PBEsol gives MoBaSb$_2$ (I4/mmm, no. 139) a ΔE$_f$ of -0.38 eV atom⁻¹. GFN1-xTB (tight binding) predicts that GeC (P6$_3$/mmc, no. 194) has a density of states N(E) averaged over approximately E$_F$ ± 0.2 eV of 0.304 states/eV per atom, a Fermi velocity averaged over the Fermi surface of 4.893 10⁵ m/s and a total energy with respect to the Cm structure of 1032 meV/atom. PBEsol predicts that La4YLuO9 (Cm) has a ΔE$_f$ of -3.52 eV atom⁻¹. PBE gives ZnMg$_5$O$_6$ (P31m, no. 157) (sheared by +0.75% between the [11-20] and [0001] axes) a calculated lowest direct bandgap of 2.924 eV. PW91 predicts that Ga$_2$ScN$_3$ (P3m1, no. 156) (remark: doubtful: it includes the strain energy of another functional's geometry) has a ΔE$_f$ of -0.83 eV atom⁻¹. PBEsol predicts that ZrGeO4 (I-4m2) (at 4 GPa) has a length of lattice vector a of 3.793 angstrom, a lattice parameter c of 10.17 angstrom, a mass per unit volume of 5.171 g/cc, a mean nearest-neighbour distance of 1.918 angstrom, a min. O–1NN distance of 1.877 angstrom and a longest O–neighbour distance in the first coordination sphere of 2.420 angstrom. r2SCAN gives Al$_3$InAsSb$_3$ (Cm, no. 8) a length of lattice vector a of 14.38 angstrom, a unit cell dimension b of 4.346 angstrom, a lattice parameter c of 7.536 angstrom, a mass per unit volume of 4.552 g/cc, a mean nearest-neighbour distance of 2.600 angstrom and a conventional-cell β of 100.0 degrees. PBEsol predicts that NbZrTi2O8 (Imm2) (remark: doubtful: it includes the strain energy of another functional's geometry) has a ΔE$_f$ of -3.04 eV atom⁻¹. WC predicts that ideal β-cristobalite GeO2 (Fd-3m) (at 1.5 GPa) (remark: doubtful) has a hole eff. mass (directional harmonic avg.) of 1.889 m₀. PBE+D3(BJ) predicts that VSnSe4 (P-3m1) (+1.5% uniaxial strain along [11-20]) has a strain averaged over the two transverse directions of -0.541 %. MACE-MPA-0 (machine-learned potential) gives PdCo (P-6m2, no. 187) ([0001] axis strained uniaxially by -0.75%) (remark: without LO-TO splitting) an ω$_{max}$(Γ) of 233 1/cm. PET-OMat-S (machine-learned potential) predicts that Nb$_5$C$_2$N$_3$ (C2/m, no. 12) has a shear modulus (VRH average) of 137.1 GPa, a Hill Young's modulus E$_H$ of 354.0 GPa, a VRH Poisson's ratio of 0.291, a longitudinal wave speed c$_L$ in a polycrystal of 7.712 km/s, a transverse elastic wave velocity in the polycrystal of 4.189 km/s and a Θ$_D$ (elastic) of 620.6 K. r2SCAN predicts that Al$_3$PAs$_2$ (P3m1, no. 156) has a ΔE$_f$ of -0.66 eV atom⁻¹. PBEsol gives TiMn2 (P63/mmc) a density of states N(E) averaged over approximately E$_F$ ± 0.4 eV of 1.233 states/eV per atom. r²SCAN+D3(BJ) gives GaBNSb (P-6m2, no. 187) a mass per unit volume of 4.735 g/cc, a mean nearest-neighbour distance of 2.009 angstrom, a length of lattice vector a of 3.480 angstrom and a ⟨d$_{NN}$⟩ (Sb site, 3-fold coordination) of 2.009 angstrom. PET-OMat-S (machine-learned potential) gives Co$_9$NbTaTi (P4mm, no. 99) ((001)-plane biaxial strain: -1%) an elastic strain energy of 2.143 meV/atom and a direction-averaged in-plane stress σ$_{ip}$ (positive for tension) of -2.961 GPa. MACE-MPA-0+D3(BJ) (machine-learned potential) gives defect chalcopyrite HgIn2Te4 (I-4) a ΔE$_f$ of -0.25 eV atom⁻¹. LDA predicts that W2SnMoSe4Te4 (Cm) (remark: doubtful: it includes the strain energy of another functional's geometry) has a ΔE$_f$ of -0.19 eV atom⁻¹. r2SCAN gives WTiN$_2$ (P-6m2, no. 187) ((0001)-plane biaxial strain: -1%) a Fermi velocity averaged over the Fermi surface of 2.349 10⁵ m/s. PBEsol predicts that Ti3Pb (P63/mmc) has a mass per unit volume of 8.140 g/cc, a mean nearest-neighbour distance of 2.877 angstrom, a length of lattice vector a of 5.903 angstrom, a lattice parameter c of 4.743 angstrom and a ⟨d$_{NN}$⟩ (Pb site, 12-fold coordination) of 2.953 angstrom. PBE+D3(BJ) predicts that a nanosheet of GaTe (cell parameters taken from GaSe) has an ionization potential of 4.31 eV. PBEsol gives InGaO3 (Cm) a CBM effective mass of 0.18 m₀. PBEsol predicts that ordered Ga$_{0.5}$Al$_{0.5}$N (P3m1, no. 156) has a mean atomic volume of 10.9 Å3/atom. PBE gives SrC$_2$-II (C2/c, no. 15) (-3% strain along [001], no Poisson relaxation) a mean nearest-neighbour distance of 1.752 angstrom, a min. Sr–1NN distance of 2.738 angstrom and a longest Sr–neighbour distance in the first coordination sphere of 2.979 angstrom.